First-principles data

We ran r2SCAN+rVV10 with HSE06 band edges on antimony selenide (100) (Pnma)/PZT 50/50 (110) (I4mm) [perovskite (100)] (remark: this method missed its lab check) and found that its CBM of Sb2Se3 relative to Pb2ZrTiO6 is -1.54 eV.

When red lead (110) (Pbam)/silicon(111) (Fd-3m) is calculated with r2SCAN+rVV10 with HSE06 band edges (remark: this method missed its lab check), the CBM of Pb3O4 relative to Si is -0.33 eV.

When bismuth oxysulfide (110) (Pnnm)/GST(0001) (P-3m1) is calculated with r2SCAN+rVV10 with HSE06 band edges, the CBM of Bi2O2S relative to Ge2Sb2Te5 is 0.44 eV.

When P21/m Bi2In4S9(001) on P-4m2 HgCdTe2(100) [zincblende (110)] is calculated with r2SCAN+rVV10 with HSE06 band edges (remark: this method missed its lab check), the CBM of Bi2In4S9 relative to HgCdTe2 is 0.48 eV.

When Pna21 CdP2(010) on I23 Bi12SiO20(100) is calculated with r2SCAN+rVV10 with HSE06 band edges (remark: this method missed its lab check), the CBM of CdP2 relative to Bi12SiO20 is 0.69 eV.

When I4/mmm Bi2O2Se(112) on P4/mmm K2PdCl4(201) is calculated with r2SCAN+rVV10 with HSE06 band edges, the CBM of Bi2O2Se relative to K2PdCl4 is -0.46 eV.

We ran r2SCAN+rVV10 with HSE06 band edges on hafnium oxide (101) (P4_2/nmc)/thallium bismuth sulfide (0001) (R-3m) (remark: this method missed its lab check) and found that its CBM of HfO2 relative to TlBiS2 is 2.30 eV.

We ran r2SCAN+rVV10 with HSE06 band edges on bismuth trifluoride (101) (Pnma)/Ba3W2O9(11-23) (R-3c) (remark: this method missed its lab check) and found that its CBM of BiF3 relative to Ba3W2O9 is -0.51 eV.

We ran r2SCAN+rVV10 with HSE06 band edges on strontium titanate (100) (Pm-3m)/bismuth oxyfluoride (001) (P4/nmm) (remark: this method missed its lab check) and found that its CBM of SrTiO3 relative to BiOF is 0.20 eV.

When lead selenide (100) (Fm-3m)/rubidium azide (001) (I4/mcm) is calculated with r2SCAN+rVV10 with HSE06 band edges (remark: this method missed its lab check), the CBM of PbSe relative to RbN3 is -2.74 eV.

When barium hexafluorosilicate (11-20) (R-3m)/lead fluoride (111) (Fm-3m) is calculated with r2SCAN+rVV10 with HSE06 band edges (remark: this method missed its lab check), the CBM of BaSiF6 relative to PbF2 is 2.37 eV.

When magnesium germanium phosphide (001) (I-42d)/germanium(100) (Fd-3m) is calculated with r2SCAN+rVV10 with HSE06 band edges (remark: this method missed its lab check), the CBM of MgGeP2 relative to Ge is 0.29 eV.

When Fm-3m PbSe(100) on F-43m CdTe(100) is calculated with r2SCAN+rVV10 with HSE06 band edges (remark: this method missed its lab check), the CBM of PbSe relative to CdTe is -0.52 eV.

We ran r2SCAN+rVV10 with HSE06 band edges on C2/c SrGeO3(11-1) on I4/mmm Bi2O2Te(112) and found that its CBM of SrGeO3 relative to Bi2O2Te is 1.66 eV.

We ran r2SCAN+rVV10 with HSE06 band edges on lead sulfide (111) (Fm-3m)/copper selenophosphate (010) (Pmn2_1) (remark: this method missed its lab check) and found that its CBM of PbS relative to Cu3PSe4 is 0.05 eV.

When barium calcium tungstate (001) (I4/m)/PZT 50/50 (110) (I4mm) [perovskite (100)] is calculated with r2SCAN+rVV10 with HSE06 band edges (remark: this method missed its lab check), the CBM of Ba2CaWO6 relative to Pb2ZrTiO6 is 0.01 eV.

When bismuth oxyfluoride (001) (P4/nmm)/cesium hexachloroplatinate (100) (Fm-3m) is calculated with r2SCAN+rVV10 with HSE06 band edges (remark: this method missed its lab check), the CBM of BiOF relative to Cs2PtCl6 is -0.24 eV.

We ran r2SCAN+rVV10 with HSE06 band edges on magnesium selenide (100) (Fm-3m)/GST124(0001) (R-3m) (remark: this method missed its lab check) and found that its CBM of MgSe relative to GeSb2Te4 is 1.53 eV.

We ran r2SCAN+rVV10 with HSE06 band edges on Fm-3m CeO2(111) on R-3 CrGeTe3(0001) (remark: this method missed its lab check) and found that its CBM of CeO2 relative to CrGeTe3 is 1.26 eV.

We ran r2SCAN+rVV10 with HSE06 band edges on I4mm Pb2ZrTiO6(110) [perovskite (100)] on Fm-3m MgS(100) (remark: this method missed its lab check) and found that its CBM of Pb2ZrTiO6 relative to MgS is -1.49 eV.

When potassium bismuth sulfide (11-20) (R-3m)/strontium titanate (100) (Pm-3m) is calculated with r2SCAN+rVV10 with HSE06 band edges (remark: this method missed its lab check), the CBM of KBiS2 relative to SrTiO3 is -0.49 eV.

When lead fluoride (111) (Fm-3m)/Ba2ZnAs2(010) (Ibam) is calculated with r2SCAN+rVV10 with HSE06 band edges (remark: this method missed its lab check), the CBM of PbF2 relative to Ba2ZnAs2 is 0.74 eV.

We ran r2SCAN+rVV10 with HSE06 band edges on bismuth oxybromide (001) (P4/nmm)/strontium cyanamide (11-20) (R-3m) (remark: this method missed its lab check) and found that its CBM of BiOBr relative to SrCN2 is -4.39 eV.

When lead sulfide (100) (Fm-3m)/lead zirconate (001) (Pbam) is calculated with r2SCAN+rVV10 with HSE06 band edges (remark: this method missed its lab check), the CBM of PbS relative to PbZrO3 is -1.41 eV.